compound  system  theory  remark  core-electron binding energy shift ΔCEBE of O 1s from the O mean in the defect-free film [eV]
In2O3 with an amorphous structure  O atom (neighbours In at 2.16 Å (which has 5 O), In at 2.16 Å (5 O), In at 2.23 Å (5 O), In at 2.28 Å (5 O); 2.29 Å from the defect) at an O vacancy (charge +2; the missing O was bonded to 4 In; nearest metals In at 2.2 Å, In at 2.4 Å, In at 2.4 Å, In at 2.7 Å and In at 4.0 Å)  HSE06 ΔSCF on r2SCAN geometries  not checked against measurements; a learned potential made the glass; without the cell's charged background, about 0.2 eV higher per unit of positive charge  0.63
amorphous indium gallium zinc oxide with an atomic ratio of In:Ga:Zn = 3:1:1  O atom (neighbours Ga at 1.85 Å (which has 3 O), Zn at 2.03 Å (5 O), In at 2.26 Å (6 O), In at 2.33 Å (5 O); 2.81 Å from the defect) at an O vacancy holding one H (charge +1; as H on metal; the missing O was bonded to 2 In, 1 Ga and 1 Zn; nearest metals Ga at 1.9 Å, In at 2.4 Å, In at 2.5 Å, Zn at 2.6 Å and In at 3.4 Å)  r2SCAN ΔSCF  not checked against measurements; a learned potential made the glass; without the cell's charged background, about 0.2 eV higher per unit of positive charge  0.11